Simulation summary

Formula; Symmetry; System; Functional; Remark; Result
tetragonal Sn1 Ta1 Ti2; P4/mmm; neutral titanium vacancy, cell size N_atoms = 32; v2-sregTM; -; electronic density of states near the Fermi level (within about 0.4 eV) 0.897 states/eV per atom
monoclinic S4 Se4 Sn3 Ta1; Pm; substitutional arsenic on the selenium site (site 1 of 3), 1/8 substitution; mBEEF; -; electronic density of states near the Fermi level (within about 0.4 eV) 0.151 states/eV per atom
hexagonal Au1 Cu5; P-62m; neutral copper vacancy (next to 3 Au and 9 Cu), cell size N_atoms = 36; HSE; -; electronic density of states near the Fermi level (within about 0.4 eV) 0.229 states/eV per atom
cubic In1 Pd4 Sr1; F-43m; substitutional potassium on the strontium site, 12.5% K doping; r²SCAN; -; electronic density of states near the Fermi level (within about 0.4 eV) 0.432 states/eV per atom
RhAg2In; P4/mmm; neutral In-on-Rh antisite, 32-atom cell; GGA-PBEsol; -; electronic density of states near the Fermi level (within about 0.4 eV) 0.367 states/eV per atom
trigonal Hf2 N3 Sc1; P-3m1; substitutional bismuth on the hafnium site, 1/8 substitution; SOGGA; -; electronic density of states near the Fermi level (within about 0.4 eV) 0.253 states/eV per atom
tetragonal Pt12 Sc1 Sn3; P4/mmm; neutral hydrogen interstitial, cell size N_atoms = 32; HISS; -; electronic density of states near the Fermi level (within about 0.4 eV) 0.279 states/eV per atom
Ta2W2Mo; R-3m; V substituting for W, 1 in 14; HSEsol; -; electronic density of states near the Fermi level (within about 0.4 eV) 0.512 states/eV per atom
orthorhombic MnAl6; -; -; r²SCAN; -; electronic density of states near the Fermi level (within about 0.4 eV) 0.309 states/eV per atom
monoclinic Al3 In1 Sc2 Te8; C2/m; -; BLYP; -; electronic density of states near the Fermi level (within about 0.4 eV) 0.392 states/eV per atom
tetragonal As1 Au5 Mg1; P4/mmm; substitutional nickel on the gold site (10-fold site), 1/20 substitution; r2SCAN+rVV10; -; electronic density of states near the Fermi level (within about 0.4 eV) 0.351 states/eV per atom
tetragonal In1 La2 Pd3 Sn4; P-4m2; neutral tin vacancy (site 3 of 3), cell size N_atoms = 30; HISS; -; electronic density of states near the Fermi level (within about 0.4 eV) 0.359 states/eV per atom
tetragonal Mg1 Ni1 Si1; I4/mmm; neutral nickel vacancy, cell size N_atoms = 30; LDA; -; electronic density of states near the Fermi level (within about 0.4 eV) 0.445 states/eV per atom
tetragonal O4 Pt1 Ru1; I4_1md; neutral platinum vacancy, cell size N_atoms = 24; MN15-L; -; electronic density of states near the Fermi level (within about 0.4 eV) 0.494 states/eV per atom
trigonal As1 Ga1 In2 P2; P-3m1; neutral phosphorus vacancy, cell size N_atoms = 24; HSE; -; electronic density of states near the Fermi level (within about 0.4 eV) 0.284 states/eV per atom
monoclinic As6 La5 Y1; C2/m; neutral yttrium interstitial, cell size N_atoms = 36; LDA; -; electronic density of states near the Fermi level (within about 0.4 eV) 0.248 states/eV per atom
monoclinic As3 W2; C2/m; -; optB88-vdW; -; electronic density of states near the Fermi level (within about 0.4 eV) 0.381 states/eV per atom
NbIr3; Pm-3m; In substituting for Ir, 1 in 24; v2-sregTM; -; electronic density of states near the Fermi level (within about 0.4 eV) 0.408 states/eV per atom
orthorhombic Mn1 P1 Zr1; Pnma; substitutional hafnium on the zirconium site, 25% Hf doping; OFR2; -; "electronic density of states near the Fermi level (within about 0.4 eV) 0.416 states/eV per atom; spin polarization near the Fermi level -21.92 %; total magnetization of the cell 7.767 μ_B; maximum spin magnetic moment on a single atom 2.100 μ_B"
orthorhombic As4 Ca2 Mn1 Ni3; C222; -; GGA-PBEsol; -; "electronic density of states near the Fermi level (within about 0.4 eV) 0.512 states/eV per atom; spin polarization near the Fermi level 3.75 %; maximum spin magnetic moment on a single atom 3.176 μ_B"
cubic F6 Li1 W1; Fm-3m; substitutional bromine on the fluorine site, 1/24 substitution; HSE; -; electronic density of states near the Fermi level (within about 0.4 eV) 0.351 states/eV per atom
NiAu4Zn3; P4/mmm; neutral Au vacancy (next to 6 Au, 4 Ni and 4 Zn), 32-atom cell; r²SCAN; -; electronic density of states near the Fermi level (within about 0.4 eV) 0.444 states/eV per atom
B2 CoSi; -; substitutional lead on the cobalt site, 1/16 substitution; GGA-PBEsol; -; "electronic density of states near the Fermi level (within about 0.4 eV) 0.422 states/eV per atom; total magnetization of the cell 0.000 μ_B; maximum spin magnetic moment on a single atom 0.000 μ_B"
monoclinic As1 Sb1 Se2 Y4; P2/m; -; LDA; -; electronic density of states near the Fermi level (within about 0.4 eV) 0.370 states/eV per atom
monoclinic Al3 Ga3 N5 P1; Cm; neutral antisite aluminum on the gallium sublattice (site 1 of 3), cell size N_atoms = 36; GGA-PBEsol; -; electronic density of states near the Fermi level (within about 0.4 eV) 0.028 states/eV per atom
In2Cu2BiSb; P-4m2; -; LDA; doubtful; electronic density of states near the Fermi level (within about 0.4 eV) 0.506 states/eV per atom
hexagonal Mg4 Zn3; P6/mmm; substitutional cadmium on the magnesium site (14-fold site), 1/24 substitution; GGA-PBEsol; -; electronic density of states near the Fermi level (within about 0.4 eV) 0.318 states/eV per atom
Co4SnSb12; Im-3; neutral Sb-on-Co antisite, 34-atom cell; HSE; -; electronic density of states near the Fermi level (within about 0.4 eV) 0.287 states/eV per atom
tetragonal Ba1 P1 Pt2; I4_1/amd; substitutional carbon on the phosphorus site, 1/8 substitution; r²SCAN; -; electronic density of states near the Fermi level (within about 0.4 eV) 0.324 states/eV per atom
Sr2Pt3Ga4Sn; P-4m2; -; HSE; -; electronic density of states near the Fermi level (within about 0.4 eV) 0.393 states/eV per atom
tetragonal Cu1 In1 Pd6; P4/mmm; substitutional zinc on the palladium site (next to 2 Cu, 2 In and 8 Pd), 1/24 substitution; r²SCAN; -; electronic density of states near the Fermi level (within about 0.4 eV) 0.736 states/eV per atom
tetragonal Al1 Sc1 Zr1; I4mm; substitutional tantalum on the zirconium site, 1/9 substitution; HSE12s; -; electronic density of states near the Fermi level (within about 0.4 eV) 0.577 states/eV per atom